formula & case & theory & remark & E^f (q = -2) [eV] \\
\hline
interstitial O in amorphous In-Ga-Zn oxide (In:Ga:Zn = 1:1:2) & at a site where it rests at charge 0 as a peroxide ion, with O bonded to Ga at 1.97 Å, Ga at 2.05 Å, and O bonded to Ga at 1.92 Å, Zn at 1.95 Å, Fermi level at the conduction band minimum, against ½O2 & HSE & a learned potential made the glass; not checked against measurements, and a related check on crystals missed; one site in one model; includes a lasting rearrangement of the glass & -0.71 \\